At the WC level, the Ni-Pd-Al-Ga compound Ni₄PdAlGa₂ [P4/mmm] shows a computed band gap of 0.00 eV.
At the vdW-DF2 level, the (100) surface of Tc2P3 [C2/m] (5.1 Å film) shows a computed band gap of 0.00 eV.